## LaCo2F7 (P21)
r2SCAN+U results
highest magnetic moment on any atom: 2.65 μB
magnetic polarization J: 0.00 T
lowest energy among non-FM spin configurations, referenced to FM: -8 meV per magnetic atom

## TiMo4Mn3 (R-3m)
DFT (r2SCAN) results
highest magnetic moment on any atom: 2.65 μB
magnetic polarization J: 0.37 T
modulus of the electron spin polarization P(EF): 32 %
lowest energy among non-FM spin configurations, referenced to FM: 82 meV per magnetic atom

## Al₂Cr₃Ge (P3̄m1, no. 164)
DFT (r2SCAN) results
highest magnetic moment on any atom: 3.32 μB
magnetic polarization J: 0.00 T
modulus of the electron spin polarization P(EF): 0.00 %
lowest energy among non-FM spin configurations, referenced to FM: -94 meV per magnetic atom

## NiO₈Se₂Sr (R3̄, no. 148)
r2SCAN+U results
remark: the magnetic order is undecided
highest magnetic moment on any atom: 1.73 μB
magnetic polarization J: 0.15 T
lowest energy among non-FM spin configurations, referenced to FM: 0.0 meV per magnetic atom

## Ag3RuCl6 (Pna21)
r2SCAN+rVV10 results
remark: the magnetic order is undecided
highest magnetic moment on any atom: 0.70 μB
magnetic polarization J: 0.05 T
lowest energy among non-FM spin configurations, referenced to FM: 1 meV per magnetic atom

## Ga₂O₄SnV (P3, no. 143)
r2SCAN+U+rVV10 results
remark: the magnetic order is undecided
highest magnetic moment on any atom: 1.58 μB
magnetic polarization J: 0.23 T
modulus of the electron spin polarization P(EF): 24 %
lowest energy among non-FM spin configurations, referenced to FM: 0.0 meV per magnetic atom

## IrLi₃Mg₂Ni₂O₈ (Cmm2, no. 35)
r2SCAN+U results
highest magnetic moment on any atom: 1.62 μB
magnetic polarization J: 0.00 T
lowest energy among non-FM spin configurations, referenced to FM: -77 meV per magnetic atom

## Ir₂NiO₅ (Cm, no. 8)
r2SCAN+U results
remark: the magnetic order is undecided
highest magnetic moment on any atom: 1.62 μB
magnetic polarization J: 0.00 T
modulus of the electron spin polarization P(EF): 0.00 %
lowest energy among non-FM spin configurations, referenced to FM: -3 meV per magnetic atom